{"formula": "one calcium atom on free-standing monolayer 1H-MoSe₂ with oxygen in place of one selenium of the upper face", "case": "where it lands from below", "xc": "r2SCAN+rVV10", "remark": "this method missed its lab check", "z − z_mid, with z_mid the mid-plane of the sheet [angstrom]": -3.69}
{"formula": "beta-Ga2O3", "sg": "C2/m", "case": "S on O's site next to a vacancy of Ga, charge 0, spin 1/2, on the Ga site with 4 O at a mean 1.84 Å and the O site with 3 Ga at a mean 1.87 Å, about C1 symmetry, nucleus: Ga with 6 O at 1.92 to 2.13 Å, 3.63 Å from the atom with the most spin", "xc": "PBEsol on HSE06 geometries", "remark": "a lower, rearranged state exists", "⁶⁹Ga quadrupolar coupling constant C_Q [MHz]": 17.9, "Voronoi atomic spin population ρ [electrons]": 0.001}
{"formula": "bare GaN(10-10)", "case": "O atom (bonded to O, and to Ga of the surface) of intact adsorbed O2, coverage 1.01 per nm²", "xc": "r2SCAN on r2SCAN+rVV10 geometries", "Bader atomic charge q(O) in the electronic ground state [e]": -0.61}
{"formula": "hafnium(IV) carbide", "sg": "Fm3̄m", "case": "in tension along [111], other stresses relaxed", "xc": "DFT-r2SCAN", "interatomic distance of the most elongated Hf-C neighbor pair at 0% strain in tension [angstrom]": 2.320, "interatomic distance of the most elongated Hf-C neighbor pair at 1% strain in tension [angstrom]": 2.325, "interatomic distance of the most elongated Hf-C neighbor pair at 2.5% strain in tension [angstrom]": 2.333, "interatomic distance of the most elongated Hf-C neighbor pair at 5% strain in tension [angstrom]": 2.347, "interatomic distance of the most elongated Hf-C neighbor pair at 7.5% strain in tension [angstrom]": 2.362, "interatomic distance of the most elongated Hf-C neighbor pair at 10% strain in tension [angstrom]": 2.378}
{"formula": "interstitial O near the interface of amorphous HfO2 on amorphous InGaZnO4", "case": "1.6 Å into the amorphous InGaZnO4 from interface 1, bonded to 1 In + 1 O + 1 Zn at charge 0, bonded to 1 Hf + 1 In + 1 Zn at charge -2", "xc": "DFT-HSE06", "remark": "one site in one model; a metastable level; includes a wider rearrangement of the stack; not converged with the cell's size; this method missed its lab check; includes rebonding", "E − E_V of amorphous InGaZnO₄ for the vertical -1 → -2 transition [eV]": 3.37, "structural relaxation energy after vertical charging, q = -1 to q = -2 [eV]": 2.05, "offset ΔQ of the potential energy minima in the configuration coordinate diagram, -1/-2 [amu^½ Å]": 20.6}
{"formula": "organosilicate glass (SiCOH) with one methyl group to three Si (modelled as Si30C10O55H30)", "case": "reaction Si-O + H2S → Si-SH + H-O of one molecule with one Si-O bond, at one 1.62 Å bond picked as typical, with the attacked Si bonded to 4 O, and the leaving O to 2 Si at an angle of 137° to the bond", "xc": "r2SCAN+rVV10", "remark": "the glass is a bond-switching model; rough, as the saddle's unstable mode wasn't resolved; the attacked bond doesn't fully break", "zero-point correction to E_TS, with the free gas and the empty glass as reference [eV]": 0.06}
{"formula": "Si dangling-bond defect with one Si-O and two Si-Si back bonds near the interface between the HfO₂/SiO₂ gate dielectric and Si(001) (model 2)", "case": "0.5 Å into the Si from interface 1, the upper (001) face of Si against SiO2, total charge 0, reaction: Si• + HF → Si-F + H", "xc": "LC-ωPBE", "remark": "one path at one site in one model; an end point may not be fully relaxed; not checked against measurements", "energy of the separated products relative to the separated reactants [eV]": -0.44}
{"formula": "amorphous oxide with a metal composition of In:Ga:Zn = 2:3:1", "case": "O atom (bonded to 1 In and 2 Ga; 3.26 Å from the defect) at an O vacancy (charge +2; the missing O was bonded to 1 In, 2 Ga and 1 Zn; nearest metals Zn at 2.2 Å, Ga at 2.3 Å, Ga at 2.3 Å, In at 2.5 Å and Ga at 3.3 Å)", "xc": "DFT-r2SCAN", "remark": "not checked against measurements; a learned potential made the glass; includes a lasting rearrangement of the glass; without the cell's charged background, about 0.2 eV higher per unit of positive charge; with the core hole its sign may differ", "initial-state chemical shift of the O 1s binding energy from its mean in the defect-free film [eV]": -0.06, "O 1s binding energy shift in the initial-state approximation, relative to the same atom without the defect [eV]": 0.01}
{"formula": "clean, distorted cubic TaN(100) surface", "case": "surface Ta atom (bonded to 5 N, and to O of the adsorbate; 0.3 Å below the adsorbate-free surface's top heavy atom) beside reacted MoOCl4 (split into Cl4Mo (on N and Ta) and O (on Ta)), coverage 0.65 per nm²", "xc": "r2SCAN+rVV10", "remark": "the thin slab distorts; the surface is metastable, as it has a lower form; other products may be lower", "smallest bond length d(Ta–N) [angstrom]": 2.15, "longest Ta–N bond length [angstrom]": 2.48, "length of the Ta-O bond to the adsorbed species [angstrom]": 1.79}
{"formula": "5-coordinated surface site of GaF₃ (011̄2)", "case": "ligand transfer F* + SiCl(CH3)3 → Cl* + SiF(CH3)3, which hands Cl to a top Ga atom (originally bonded to 5 F), 2.01 nm² cell", "xc": "HSE06-D3(BJ)//r2SCAN+rVV10", "remark": "not checked against measurements", "initial-state adsorption energy E_ads (negative values indicate binding) [eV]": -1.13, "reaction energy from the separated reactants to the adsorbed products, before desorption [eV]": -1.38}
{"formula": "wurtzite zinc monoxide", "sg": "P6₃mc", "case": "nitrogen at the oxygen position paired with lithium at the zinc position (N_{O}–Li_{Zn}), charge -1, spin 1/2, about C3v symmetry, nucleus: O with 4 Zn at 1.95 to 1.99 Å, 3.28 Å from the atom with the most spin, mean of 6 alike", "xc": "r2SCAN on HSE06 geometries", "nuclear quadrupole coupling constant of ¹⁷O [MHz]": 0.46, "Voronoi atomic spin population ρ [electrons]": -0.002}
{"formula": "amorphous Ga-Zn-O with Ga:Zn = 1:1", "case": "O atom (bonded to 1 Ga and 2 Zn at 1.81 to 1.95 Å), defect-free, quenched sample 5", "xc": "HSE06 on r2SCAN geometries", "remark": "such values missed their lab check; a learned potential made the glass", "¹⁷O C_Q [MHz]": 5.07}